We ran r2SCAN on oxygen-deficient m-ZrO₂, S.G. P21/c, 1.56% of the oxygen sublattice vacant without charge compensation (lattice-matched to the (001) plane of the polar phase at -2% biaxial strain, in its own lowest-energy orientation, Zr₃₂O₆₃ supercell) (remark: not checked against measurements) and found that its one third of the trace of the static dielectric tensor at fixed strain is 19.2, its static κ normal to the film at fixed strain, long axis out-of-plane, 2-fold axis in-plane is 16.1, its orientationally averaged ε_∞ is 5.07, its smallest eigenvalue of the static ε_r tensor at zero strain change is 15.9, its second-largest principal static permittivity at constant strain is 20.3 and its maximum principal static dielectric constant, strain-clamped is 21.3. When Al-doped tetragonal (P42/nmc) Hf₀.₅Zr₀.₅O₂ with Al on 6.25% of cation sites and compensating vacancies on 1.56% of O sites (Hf₁₅Zr₁₅Al₂O₆₃ SQS supercell, one configuration, matched to the polar phase's (001) plane at -1% biaxial strain, own lowest-energy orientation) is calculated with PBEsol (remark: the same calculation in r2SCAN+rVV10 missed its lab check; functionals disagree widely), the one third of the trace of the static dielectric tensor at fixed strain is 71.6, the static relative permittivity perpendicular to the film plane, strain held fixed, 4-fold axis lying in the plane is 78.7, the smallest eigenvalue of the static ε_r tensor at zero strain change is 19.5, the second-largest principal static permittivity at constant strain is 64.5 and the maximum principal static dielectric constant, strain-clamped is 130.9. We ran r2SCAN+rVV10 with PBEsol's Born charges and ε∞ on the anatase polymorph of TiO₂ with 2 Y and 1 W incorporated substitutionally at Ti sites for every 8 formula units (most stable of the configurations tested, unstressed P1 structure, axes as in ideal anatase with a ≤ b, single-domain constant-strain values at 0 K) (remark: this method missed its lab check; the anatase cell is partly reconstructed; functionals disagree over twofold along one direction) and found that its average total (electronic + ionic) dielectric constant is 28.7, its static dielectric tensor component ε_aa is 31.1, its b-axis static dielectric constant is 38.3 and its static dielectric constant along c is 16.8. When tetragonal (P42/nmc) Hf0.5Zr0.5O2 with Y on 6.25% of the cation sites and Ta on 6.25% of the cation sites (stress-free, one quasi-random Hf14Zr14Y2Ta2O64 cell) is calculated with r2SCAN (remark: the same calculation in r2SCAN+rVV10 missed its lab check; linear only in small fields), the one third of the trace of the static dielectric tensor at fixed strain is 60.8, the smallest eigenvalue of the static ε_r tensor at zero strain change is 20.1, the second-largest principal static permittivity at constant strain is 73.8 and the maximum principal static dielectric constant, strain-clamped is 88.5.